Simulation summary

formula; space group; system; functional; remark; result
clean Ti(0001); -; "surface Ti atom (bonded to 9 Ti, and to Cl of the adsorbate; level with the adsorbate-free surface's top heavy atom; one of 5 alike) beside the adsorbed product of the step MoCl5 → MoCl4* + Cl*, at a coverage of 0.84/nm²"; r²SCAN on r²SCAN+rVV10 geometries; the product may have lower forms; "ground-state Bader charge of Ti 0.06 e; Bader charge of Ti with the core hole (hole charge included) -0.69 e; full span of initial-state Ti 2p3/2 XPS shifts within the set of like atoms (highest − lowest) 0.20 eV"
clean C54-TiSi2(001); -; "surface Ti atom (bonded to 5 Si, and to 2 C of the adsorbate; level with the adsorbate-free surface's top heavy atom) beside intact adsorbed Mo(CO)6, at a coverage of 0.64/nm²"; r²SCAN on r²SCAN+rVV10 geometries; "the thin slab distorts; the surface is metastable, as it has a lower form; at best metastable, as a reacted form is lower"; "ground-state Bader charge of Ti 1.40 e; Bader charge of Ti with the core hole (hole charge included) 1.00 e"
surface-hydroxylated anatase TiO2(001) (4.7 OH_t/nm²); -; "surface Ti atom (bonded to 5 O and H; 1.7 Å below the adsorbate-free surface's top heavy atom) beside intact adsorbed SiH2Cl2, at a coverage of 0.78/nm²"; r²SCAN on r²SCAN+rVV10 geometries; "the real surface's full reconstruction is left out; partly dissociated, with a bond stretched by over 18%"; "ground-state Bader charge of Ti 2.29 e; Bader charge of Ti with the core hole (hole charge included) 2.07 e"
clean TiN(100) surface; -; "surface Ti atom (bonded to 5 N, and to N of the adsorbate; 0.1 Å above the adsorbate-free surface's top heavy atom; one of 4 alike) beside the adsorbed product of the step Hf(NMe2)3* → Hf(NMe2)2* + NMe2* (earlier: Hf(NMe2)4 dissociates at its bond to NMe2), at a coverage of 0.86/nm²"; r²SCAN on r²SCAN+rVV10 geometries; "the program warned about the relaxation's electronic state; the product may have lower forms"; "ground-state Bader charge of Ti 1.76 e; Bader charge of Ti with the core hole (hole charge included) 1.38 e; full span of initial-state Ti 2p3/2 XPS shifts within the set of like atoms (highest − lowest) 0.35 eV"
RuSi; Pm-3m; Ti on Si's site; r²SCAN; -; "Ti Bader charge 1.47 e; atomic magnetic moment of titanium 0 μ_B; relaxation volume 3.2 Å^3; shortest Ti-Ru interatomic distance 2.57 Å; shortest Ti-Si interatomic distance 2.90 Å"
monoclinic HfO2(001) between TiN(111) electrodes; -; "Ti atom (bonded to 3 N at 2.01 to 2.10 Å and 2 O at 2.02 to 2.19 Å; 2.0 Å from the defect's centre; in the electrode's outer plane) at an O vacancy (0.9 Å outside the electrode's outer plane) in a stack"; r²SCAN; one small model of the interface; ground-state Bader charge of Ti 1.45 e
OsAl; #221; substitutional Ti on the Al site; r²SCAN; -; "Ti Bader charge 1.55 e; atomic magnetic moment of titanium 0 μ_B; relaxation volume 2.5 Å^3; shortest Ti-Os interatomic distance 2.63 Å; shortest Ti-Al interatomic distance 2.99 Å"
clean GaN(10-10) surface; -; Ti atom (bonded to 4 N, and to N of the surface) of intact adsorbed Ti(NMe2)4, at a coverage of 1.01/nm²; r²SCAN on r²SCAN+rVV10 geometries; partly dissociated, with a bond stretched by over 18%; ground-state Bader charge of Ti 2.07 e